Computed values

VCsS₂ (C2/c), -3% uniaxial strain along [010] | hybrid DFT (HSE06) | magnetization M 0.0 μB per atom
In₃P₂As (P3̄m1) | DFT-PBEsol | volume 21 Å³ per atom
AgNaS (F4̄3m) | MGGAC | directionally averaged hole effective mass (harmonic mean) 0.469 mₑ
InZr₃ (Pm3̄n) | DFT-PBEsol | electronic DOS in a window of about ±0.2 eV centered on the Fermi energy 1.155 states/eV per atom | polycrystalline shear modulus in the Voigt-Reuss-Hill approximation 52.33 GPa | Hill Young's modulus E_H 134.8 GPa | stiffness matrix element C11 200.6 GPa | stiffness matrix element C12 58.50 GPa | stiffness matrix element C44 42.58 GPa